Simulation summary

CoPtGe2 (space group P21) was studied in PBEsol, where its mean distance from the Pt site to its 13 nearest neighbours equals 2.828 Å. PdPtGe₂ (space group P2₁) was studied in PBEsol, where its mean distance from the Pt site to its 13 nearest neighbours equals 2.888 Å.